Simulation summary

At the LAK on r²SCAN geometries level, an O atom (bonded to 3 Ga; 3.15 Å from the defect) at interstitial H (charge +1; as a hydroxyl; nearest metals Zn at 2.3 Å, Zn at 2.4 Å, Ga at 2.5 Å, Ga at 2.8 Å and In at 3.2 Å) in non-crystalline InGaZnO4 formed by cooling at 270 kelvin per picosecond (remark: such values missed their lab check; a learned potential made the glass) shows a ¹⁷O C_Q of 5.65 MHz.